DFT results

According to GGA-PBEsol, TaW2Nb [Pm] (remark: without LO-TO splitting) has a highest phonon wavenumber at q = 0 (without LO–TO splitting) of 234 cm^-1.